Computed values

monoclinic Mg₃S₂SeTe₃Zn₃ in Cm, #8, +2% uniaxial deformation along [010] | PBEsol | lowest optical phonon at the zone centre (negative if imaginary): 35.94 cm⁻¹ | mean electronic relative permittivity: 6.423 | long-wavelength refractive index (mean over directions): 2.534
orthorhombic S₂SeZn₃ in Cmc2₁, #36 | PBEsol | lowest optical phonon at the zone centre (negative if imaginary): 61.76 cm⁻¹
cubic CuSn₂ in Fm3̄m, #225, in the IrSn₂ lattice | PBEsol | lowest optical phonon at the zone centre (negative if imaginary): 123.3 cm⁻¹
Hf3ZrGe4Sb4 in I4mm, at 1 GPa | PET-OMat-S (machine-learned potential) | lowest optical phonon at the zone centre (negative if imaginary): 76.20 cm⁻¹
V2AlZn5 in C222 | PBEsol | lowest optical phonon at the zone centre (negative if imaginary): 78.49 cm⁻¹
tetragonal AlInK₂Te₄ in I4̄2m, #121 | HSE06 | lowest optical phonon at the zone centre (negative if imaginary): 57.60 cm⁻¹
RaSr2Se3 in P-3m1, +2% biaxial strain in the (11-20) plane, other dimensions held | r2SCAN | lowest optical phonon at the zone centre (negative if imaginary): 52.73 cm⁻¹ | mean electronic relative permittivity: 4.644 | long-wavelength refractive index (mean over directions): 2.155
Ta2WNi in P4/mmm | EAM (force field) | lowest optical phonon at the zone centre (negative if imaginary): 104.1 cm⁻¹
orthorhombic scandium niobate in Cmc2₁, #36, (001) plane strained biaxially by +1.6% | HSEsol | lowest optical phonon at the zone centre (negative if imaginary): -39.23 cm⁻¹
K2AgRhH6 in P-3m1, on the lattice of Rb2AgRhH6 | HSE06 | lowest optical phonon at the zone centre (negative if imaginary): -28.97 cm⁻¹
rhombohedral BaF₂Sr in R3̄m, #166, +3% biaxial strain in (0001), no Poisson relaxation | r2SCAN | lowest optical phonon at the zone centre (negative if imaginary): 71.56 cm⁻¹
rhombohedral phosphorus in R3̄m, #166 | r2SCAN+D3(BJ) | lowest optical phonon at the zone centre (negative if imaginary): 26.35 cm⁻¹
WC-type tantalum monocarbide | PBEsol | lowest optical phonon at the zone centre (negative if imaginary): 506.6 cm⁻¹
rhombohedral Al₃GaZr₂ in R3̄m, #166 | HSE06 | lowest optical phonon at the zone centre (negative if imaginary): 117.5 cm⁻¹
CaAgSeCl in R-3m | optB88-vdW (remark: doubtful: it relaxed to a cell whose proportions differ from the given one's by over 8%) | lowest optical phonon at the zone centre (negative if imaginary): 60.14 cm⁻¹
GaGeTe in C2/m | r2SCAN+rVV10 | lowest optical phonon at the zone centre (negative if imaginary): 41.53 cm⁻¹